DFT results

1. AsBGaN [P6̄m2, hexagonal]: DFT (LDA) lowest ω_opt(Γ) (< 0 if imaginary) -130.3 cm^-1